crystal & symmetry & case & theory & remark & surface energy [J/m2] & experiment \\
\hline
CoNi2Si6 & Immm & (100) surface, 7.6 Å film & r2SCAN meta-GGA & - & 1.58 & - \\
Al$_2$GaAs$_3$ (1 0 0) surface & I$\bar{4}$m2 & 10.1 Å thick & DFT (PBEsol) & - & 0.78 & - \\
α-CaH$_2$ (0 1 0) surface & - & 8.8 Å thick & DFT-LDA & doubtful: it includes the strain energy of another functional's geometry & 0.86 & - \\
Ni$_4$Co (0 0 1) surface & C2/m & 5.2 Å thick & DFT (PBEsol) & - & 2.71 & - \\
FeSi-type CoGe (0 0 1) surface & - & 6.9 Å thick & PET-OMat-S (machine-learned potential) & - & 1.26 & - \\
Ge2Sb2Te5 & Cm & (010) surface, 9.0 Å film & MACE-MPA-0 (machine-learned potential) & doubtful: the cell's symmetry or starting geometry may have kept it from a lower structure & 0.14 & - \\
monoclinic ZrO$_2$ (0 1 0) surface & - & 10.5 Å thick & DFT (PBE) & - & 2.18 & ZrO2 (monoclinic, P21/c): mean surface energy = 2.9 J/m² (surface enthalpy, hydrated surface, averaged over facets, calorimetry on nanoparticles) \\
hcp Zn (0001) surface & P6$_3$/mmc & 7.2 Å thick & DFT (PBE) & doubtful: it includes the strain energy of another functional's geometry & 0.31 & surface energy = 0.575 J/m² (hcp, single crystal, (0001) face, cleavage) \\
BiLiSeTe (1 0 0) surface & Pmn2$_1$ & 6.7 Å thick & DFT (PBEsol) & - & 0.39 & - \\
FeB-type MnB (0 0 1) surface & Pnma & 4.1 Å thick & DFT (PBE) & doubtful & 2.96 & - \\
cubic InN (1 1 0) surface & - & 10.7 Å thick & PBE+D4 & doubtful: it includes the strain energy of another functional's geometry & 1.57 & - \\
TlCsClI (1 1 0) surface & P4mm & 13.7 Å thick & DFT-LDA & doubtful: it includes the strain energy of another functional's geometry & 0.12 & - \\